First-principles data

When trigonal AlCu₉IrNi (space group P3m1, no. 156) is calculated with DFT-r2SCAN (remark: doubtful: it includes the strain energy of another functional's geometry), the ΔHf is 0.01 eV per atom.

We ran DFT-HSE06 on orthorhombic Mo₅Nb (space group Cmmm, no. 65) and found that its ΔHf is -0.06 eV per atom.